Computed values

carbon interstitial (C_i) in the vicinity of the SiO2–4H-SiC(1-100) interface, 0.2 Å into the 4H-SiC from interface 1, bonded to 1 C + 1 O at charge +2, bonded to 1 C + 1 O + 1 Si at charge -4 by hybrid DFT (HSE06) (remark: one site in one model; shallow levels aren't counted; includes a wider rearrangement of the stack; probably a metastable form; its depth differs with its charge) => stable charge state at the VBM of 4H-SiC 2 e, most stable charge state when EF lies at the CBM of 4H-SiC -3 e